Simulation summary

1. Ge diffusion along the coincidence interface of Ir(111) with O-terminated α-quartz SiO2(0001), matched at 13:4 surface cells, rotated by 13.9°, SiO2 strained by -0.4% and -0.4%: RPBE (remark: the same calculation in r2SCAN missed its lab check; an idealized interface) migration barrier of the Ge_Ir–V_Ir complex in the [-101] direction 2.41 eV, migration barrier of the Ge_Ir–V_Ir complex in the [1-21] direction 2.41 eV